in-plane Ru diffusion at the Rh(111)/TiN(111) coincidence interface (Ti-terminated TiN), 16:13 lattice match, 13.9° rotation, strains of -0.4% and -0.4% in TiN | RPBE (remark: the same calculation in r2SCAN missed its lab check; an idealized interface; metastable, as the host can rebuild around the defect) | E_m(Ru_Rh–V_Rh) along [-101] 2.04 eV | E_m(Ru_Rh–V_Rh) along [1-21] 2.04 eV